DFT results

With MS1, we obtain for LaRuC2 in P41 (remark: doubtful: it includes the strain energy of another functional's geometry) a total energy with respect to the Cmcm structure of 46.08 meV atom⁻¹. Calculations on La2InTe in R-3m with r2SCAN+D3(BJ) (remark: doubtful: it includes the strain energy of another functional's geometry) yield a total energy with respect to the Cmcm structure of 93.06 meV atom⁻¹. Calculations on ScSi2 in P6/mmm with sX-LDA (remark: doubtful: it includes the strain energy of another functional's geometry) yield a total energy with respect to the Cmcm structure of 167.9 meV atom⁻¹. Calculations on CaZn in P4/mmm with GGA-PBEsol (remark: doubtful) yield a total energy with respect to the Cmcm structure of 15.22 meV atom⁻¹. With MACE-MPA-0 (machine-learned potential), we obtain for SnSe in F-43m (remark: doubtful: it includes the strain energy of another functional's geometry) a total energy with respect to the Cmcm structure of 223.0 meV atom⁻¹.